| Formula | Space group | System | Method | Remark | Result |
|---|---|---|---|---|---|
| BaIr2Ge2 | Fddd, no. 70 | - | r2SCAN | - | spectral reflectance R(λ) at 450 nm 38 %; spectral reflectance R(λ) at 550 nm 40 %; spectral reflectance R(λ) at 633 nm 36 %; spectral reflectance R(λ) at 650 nm 36 % |
| C16H14I2N2 | P21/c, no. 14 | - | r2SCAN+rVV10 shifted to the HSE06 gap | - | static refractive index n(0) 1.87; optical dielectric constant 3.49; 589 nm refractive index 1.94; birefringence Δn at long wavelengths 0.209; birefringence at 589 nm 0.222; Abbe no. 17 |
| Sc3RhZn2 | Cmmm | - | r2SCAN | - | shear modulus μ 50.3 GPa; modulus of elasticity 129 GPa; Poisson's ratio σ 0.28; D_calc 5.73 g/cm³; bulk modulus 98.6 GPa; elastic anisotropy (universal index) 0.68 |
| Sc2Rh4Ir2B | I4/mmm, no. 139 | - | r2SCAN | metallic, and in good metals electrons carry most of the heat | K/μ 2.03; speed of longitudinal sound waves 5.73 km s⁻¹; shear sound velocity 3.13 km s⁻¹; mean sound speed 3.49 km s⁻¹; θ_Debye 429 K; minimum phonon thermal conductivity 1.1 W/m·K |
| Sn(AsO4)(OH) | P-1 | - | r2SCAN shifted to the HSE06 gap | - | photon energy at which the direct absorption coefficient reaches 1 μm⁻¹ 5.23 eV; calculated absorption onset relative to the band gap 0.71 eV; photon energy at which the direct absorption coefficient reaches 10 μm⁻¹ 5.80 eV; absorption coefficient at 589 nm from direct transitions 0.00 per μm; maximum theoretical PV efficiency for a 0.5-micrometer-thick absorber (direct absorption only) 0.0 % |
| Y2Ru5AlSi2 | P4/mbm | 99Ru Mössbauer spectrum | r2SCAN | - | average isomer shift relative to Ru metal -0.39 mm/s |
| Y3O3S | R-3 | - | GW (G₀W₀@r2SCAN) | - | calculated direct band gap 2.18 eV; Z factor at the valence band edge 0.76; quasiparticle weight at the conduction band minimum 0.79; calculated Eg^SOC 1.83 eV; calculated min. direct gap (incl. SOC) 2.18 eV |
| ScFe2B2 | I4/mmm | - | r2SCAN | - | width of the hyperbolic frequency range 0.00 eV; average interband dielectric loss factor ε″ over the 800–2500 nm band 34 |
| Mn4OF8 | Cc | - | r2SCAN+U | - | calculated direct band gap 1.54 eV |
| Zr7Zn | Fm-3m, no. 225 | - | r2SCAN | - | absorptive part of the interband relative permittivity at 3 eV 16; absorptive part of the interband relative permittivity at 5 eV 6.1 |
| ScPdAuZn | F-43m, no. 216 | - | r2SCAN | metallic, and in good metals electrons carry most of the heat | K/μ 4.62; speed of longitudinal sound waves 4.00 km s⁻¹; shear sound velocity 1.64 km s⁻¹; mean sound speed 1.85 km s⁻¹; θ_Debye 217 K; minimum phonon thermal conductivity 0.62 W/m·K |
| Na3TiIr3S8 | R-3m, no. 166 | - | r2SCAN | - | enthalpy of formation -0.9 eV/atom |